Calculations on an ordered substitutional alloy with Y occupying 1/8 of the Al sites in AlN (space group No. 186) (wurtzite structure, neutral Al7YN8 cell of symmetry P3m1, in tension along [0001], other stresses relaxed) with r²SCAN yield an Al-N bond length (most elongated bond of this type) under a tensile strain of 0% of 1.944 Å, an Al-N bond length (most elongated bond of this type) under a tensile strain of 1% of 1.956 Å, an Al-N bond length (most elongated bond of this type) under a tensile strain of 2.5% of 1.977 Å, an Al-N bond length (most elongated bond of this type) under a tensile strain of 5% of 2.020 Å, an Al-N bond length (most elongated bond of this type) under a tensile strain of 7.5% of 2.075 Å and an Al-N bond length (most elongated bond of this type) under a tensile strain of 10% of 2.152 Å.